G-phase Al16Co7Ti6 by rMS-RPBEl => density of states N(E) averaged over approximately E_F ± 0.4 eV 0.729 states/eV per atom
IrO2 (space group Pa-3), H substitutional on O, 12.5% H doping by HISS+SOC => density of states N(E) averaged over approximately E_F ± 0.4 eV 0.239 states/eV per atom
HfPdGe (space group P63mc), neutral Hf vacancy, 36-atom cell by PBEsol => density of states N(E) averaged over approximately E_F ± 0.4 eV 0.411 states/eV per atom
Hf2Nb2CN2 (space group Imm2), neutral Nb vacancy (5-fold site), 35-atom cell by BEEF-vdW => density of states N(E) averaged over approximately E_F ± 0.4 eV 0.473 states/eV per atom
Sn3NiPd2La3 (space group P31m), Ga substitutional on Sn, 1-in-9 replacement by r2SCAN => density of states N(E) averaged over approximately E_F ± 0.4 eV 0.363 states/eV per atom
AlCo4Nb (space group F-43m) by r2SCAN => density of states N(E) averaged over approximately E_F ± 0.4 eV 0.959 states/eV per atom, near-E_F spin polarization -47.62 %, maximum site-projected spin moment 1.655 μB
Sc3UCo6Ge2 (space group P3m1), Si substituting for Ge (site 1 of 2), 16.7% Si by r2SCAN+SOC => density of states N(E) averaged over approximately E_F ± 0.4 eV 0.980 states/eV per atom
Ag9ZnIn2 (space group P4/mmm), neutral Ag interstitial, 24-atom cell by PBEsol => density of states N(E) averaged over approximately E_F ± 0.4 eV 0.272 states/eV per atom